Calculated properties

According to r2SCAN+rVV10 shifted to the HSE06 gap, orthorhombic MgGaBr3 (Pnma, #62) has a real part of the refractive index for E ∥ a at 589 nm of 2.16, an index of refraction for b-polarized light (589 nm) of 2.14 and a refractive index at 589 nm for light polarized along c of 2.12.
According to r2SCAN, rhombohedral Li2PbIrO6 (R3, #146) has a first-neighbor distance r(Ir–O) of 1.90 Å, a first-neighbor distance r(Li–O) of 1.92 Å and a first-neighbor distance r(Pb–O) of 2.13 Å.